Calculated properties

Q: What does PBEsol+SOC give for Mn3Sn (Fm-3m) (-4.5% uniaxial strain along [001], other dimensions held) (remark: not the ground state; doubtful)?
A: The theoretical band gap is 0.00 eV.
In experiments on unstrained Mn3Sn (P63/mmc), the band gap is 0 eV (a metal, no gap).

Task: estimate the PET-OMat-S (machine-learned potential) result for NiWO$_{4}$ (nickel tungstate) (P2/c, monoclinic) (+1.5% strain applied along the [010] axis).
Answer: energy relative to the unstrained cell 1.376 meV/atom and uniaxial stress, positive in tension 2.564 GPa

Task: estimate the PET-OMAD-S (machine-learned potential) result for ordered ZnS$_{0.4}$Se$_{0.4}$Te$_{0.2}$ (P$\bar{1}$, triclinic).
Answer: lowest optical phonon at the zone centre (negative if imaginary) -49.76 cm⁻¹

Task: estimate the DFT-PBEsol result for TaNbAs2 (Imm2) (+2.4% biaxial strain in the (001) plane).
Answer: lowest optical phonon at the zone centre (negative if imaginary) 128.8 cm⁻¹